compound & symmetry & functional & result \\
\hline
Ta3SeBr6Cl & P3m1 & r²SCAN+rVV10 & volume 25.3 Å³/atom \\
BaZn2GaSn & I4mm & DFT (r2SCAN) & mean interband ε″ (800–2500 nm) 21 \\
NbCo$_{9}$Al$_{2}$ & P4/mmm & DFT (r2SCAN) & Nb 4d orbital occupancy per atom 4.4; band center ε_4d − E$_{F}$ of occupied Nb states -3.30 eV; Co 3d orbital occupancy per atom 7.8; band center ε_3d − E$_{F}$ of occupied Co states -2.87 eV; Al 3p orbital occupancy per atom 2.7; band center ε_3p − E$_{F}$ of occupied Al states -4.25 eV \\
KPbMnBr$_{6}$ & P-31c & r²SCAN+U+rVV10 & volume 34.0 Å³/atom \\
KNaReCl6 & P-31c & r²SCAN+rVV10 & magnitude of e²qQ/h at the Na site 0.971 MHz; highest zero-field quadrupole resonance frequency of the Na nuclei 0.485 MHz; EFG tensor eigenvalue V$_{zz}$ for Re -0.67 ×10²¹ V/m²; asymmetry parameter of the electric field gradient at Re 0.01; magnitude of e²qQ/h at the Re site 31.3 MHz; highest zero-field quadrupole resonance frequency of the Re nuclei 9.40 MHz \\
ErScO$_{2}$Te & P2$_{1}$/m & DFT (r2SCAN) & m$_{e}$* 0.79 m_0 \\
HfRh$_{5}$Zn$_{4}$ & P4/mmm & DFT (r2SCAN) & CIELAB lightness L* 76; a* (CIELAB colour) -1; CIELAB b* 3; CIE 1976 a,b chroma 3 \\
AgScSnSeS$_{2}$ & Cmcm & DFT (r2SCAN) & second-order elastic constant C$_{11}$ 86.5 GPa; second-order elastic constant C$_{12}$ 20.9 GPa; second-order elastic constant C$_{13}$ 30.5 GPa; second-order elastic constant C$_{22}$ 41.6 GPa; second-order elastic constant C$_{23}$ 27.6 GPa; second-order elastic constant C$_{33}$ 159 GPa \\
Rh$_{5}$Al$_{2}$As & Pbam & DFT (r2SCAN) & CIELAB lightness L* 81; a* (CIELAB colour) -1; CIELAB b* 1; CIE 1976 a,b chroma 2 \\
SrYAgS3 & Pnma & DFT (r2SCAN) & electron mass parallel to the b-axis 0.46 m_0; c-axis electron effective mass 1.1 m_0; conduction-band effective mass along a 1.3 m_0 \\
RhPt$_{5}$ & Cmmm & DFT (r2SCAN) & average rhodium spin moment with its induced spin polarisation included 1.1 μ_B \\
BaSr$_{2}$Eu$_{2}$Cl$_{10}$ & I4/mmm & hybrid DFT (HSE06) & calculated E$_{g}$^dir 3.67 eV \\
PbPaCl$_{6}$ & C2/m & r²SCAN+rVV10 & m$_{e}$* 1.80 m_0 \\
Fe$_{2}$Rh & P4/mmm & DFT (r2SCAN) & average QTAIM atomic volume of Fe 11.1 Å³; average QTAIM atomic volume of Rh 16.4 Å³ \\
IrPd$_{4}$Pt$_{4}$ & I4/mmm & DFT (r2SCAN) & N(E$_{F}$) 1.39 per eV per atom \\
K$_{4}$CrO$_{5}$ & I4 & DFT (r2SCAN) & effective mass of electrons in the (001) plane 42 m_0 \\